{"formula": "cubic yttrium oxide", "case": "Ni(Y) center, charge 0, spin 1/2, on the Y site with 6 O at a mean 2.28 Å, about Ci symmetry, nucleus: Y with 6 O at 2.23 to 2.34 Å, 3.96 Å from the atom with the most spin, mean of 2 alike", "xc": "HSE06", "N↑ − N↓ in the atom's Voronoi cell [electrons]": 0.000, "p-projected spin magnetization within the atom's PAW sphere [electrons]": -0.001}
{"formula": "product complex of the gas-phase abstraction Cu(acac)2 + NH2 → Cu(CH3C(O)CHC(CH2)O)(acac) + NH3", "case": "triplet; acac: acetylacetonate", "xc": "ωB97X-D3(BJ)", "r_C–H (bond cleaved in the reaction) [angstrom]": 5.44, "C-H MBO (bond broken on reaction)": 0.00, "d(N–H) for the bond formed by the reaction [angstrom]": 1.01, "N-H MBO (bond formed on reaction)": 0.99}
{"formula": "initially bare Cu(110), then modified (added H: 1.4 per nm²)", "case": "recoil ejection of CuH from the surface, kick along the outward normal to the group CuH as a whole with ligands that it shared with its neighbours, which has 7 Cu-Cu and 2 H-Cu bonds to the surface and whose Cu lies 0.51 Å below the highest atom, 0.72 nm² cell at 0 K, one trajectory after a recoil of 4.787 eV", "xc": "r2SCAN molecular dynamics", "greatest atomic displacement in the substrate at the instant the recoiling CuH escapes [angstrom]": 0.22}
{"formula": "monoclinic HfO2", "sg": "P21/c", "case": "Mg on Hf's site next to Ta on Hf's site, in its lowest form at each charge", "xc": "r2SCAN", "remark": "the pair may not be bound; not checked against measurements", "relaxation volume ΔV_rel of the -3 charge state, Fermi energy at the valence band edge [Å^3]": 5.9, "relaxation volume ΔV_rel of the -3 charge state, Fermi energy at the conduction band edge [Å^3]": 3.3}
{"formula": "ruthenium", "sg": "P63/mmc", "case": "random distribution of Hf on the Ru sublattice, concentration of 12.0 per 100 host sites, no thermal vibrations, isotropic average", "xc": "r2SCAN + Kubo-Greenwood on PBEsol geometries", "ρ_res [μΩ cm]": 54.1, "concentration-normalised residual resistivity of the defects [μΩ cm per % of sites]": 4.5}
{"formula": "an extra Re atom in amorphous W36Si14N50", "case": "relaxed from the largest voids, mean over sites", "xc": "r2SCAN", "remark": "not checked against measurements; a learned potential made the glass; the glass settled further at some sites", "insertion energy relative to bulk Re [eV]": 1.29}
{"formula": "palladium silicide", "sg": "P-62m", "case": "scandium diffusion via vacancies, Pd-site substitutional–vacancy pair, vacancy also on the Pd site", "xc": "r2SCAN", "Bader charge on Sc at the saddle point [e]": 1.66, "magnetic moment of Sc at the transition state [μB]": 0, "V_rel (saddle point) [Å^3]": 8.3, "d_min(Sc-Pd) at the TS [angstrom]": 2.55, "d_min(Sc-Si) at the TS [angstrom]": 2.75}
{"formula": "hydroxylated α-Al2O3(0001), with 15.3 bridging OH per nm²", "case": "band of the bend of OH bonded to two Al (the 5th highest in wavenumber of 7 such; 2 modes per cell) at the reacting site before the step O-H* + (O)2MoF4* → (O)3MoF3* + HF (earlier: MoF6 binds at O-H and loses F as HF, then the grafted group loses F as HF to another O-H), 1.4 nm² cell", "xc": "r2SCAN+rVV10", "remark": "not checked against measurements; less sure, as it couples to atoms that were held", "out-of-plane IR intensity per cell [km/mol]": 27}
{"formula": "zinc-blende InP", "sg": "F-43m", "case": "Cd on In's site next to N on P's site, charge -1, C3v symmetry, local vibrational mode: the highest of 2, 2-fold degenerate", "xc": "HSE06 at r2SCAN's lattice", "harmonic mode frequency ω (64-site supercell, Brillouin zone sampled at one point) [cm-1]": 484}
{"formula": "rhombohedral barium titanate", "sg": "R3m", "case": "Ir(Ti) center", "xc": "DD-RSH-CAM", "nearest-neighbor Ir-O distance (charge state +4) [angstrom]": 1.84, "Ir off-site displacement, q = +4 [angstrom]": 0.13, "nearest-neighbor Ir-O distance (charge state +3) [angstrom]": 1.86, "Ir off-site displacement, q = +3 [angstrom]": 0.17, "nearest-neighbor Ir-O distance (charge state +2) [angstrom]": 1.88, "Ir off-site displacement, q = +2 [angstrom]": 0.21}
{"formula": "Ga_Ta in a-Cu50Ta50", "case": "site-averaged", "xc": "r2SCAN", "remark": "not checked against measurements; a learned potential made the glass; only 2 sites gave a value", "E_f of the substitutional defect relative to bulk Ga and bulk Ta [eV]": -0.27}
{"formula": "amorphous In-Ga-Zn oxide (In:Ga:Zn = 3:1:1)", "case": "In atom (bonded to 5 O and 1 H; to 6 O without the defect; 2.00 Å from the defect) at interstitial H (charge -1; as H on metal; nearest metals In at 1.9 Å, In at 2.0 Å, Zn at 2.7 Å, Ga at 2.9 Å and In at 3.4 Å)", "xc": "r2SCAN", "remark": "such values missed their lab check, which had only other elements; a learned potential made the glass; usually not the lowest form at this charge", "¹¹⁵In C_Q [MHz]": 187, "quadrupole asymmetry parameter η": 0.19}